Li3Ba2MgSb4 (P-4m2) by r2SCAN+rVV10 → magnetic moment 0.00 μ_B/atom
Y4PtSe3 (I4/mmm) by optB86b-vdW → magnetic moment 0.00 μ_B/atom
ThFe<sub>2</sub>SiC (Cmcm) by r²SCAN → magnetic moment 0.00 μ_B/atom
ordered Cd<sub>0.0625</sub>Zn<sub>0.9375</sub>BeSe<sub>2</sub> (I-4) by B3LYP → magnetic moment 0.00 μ_B/atom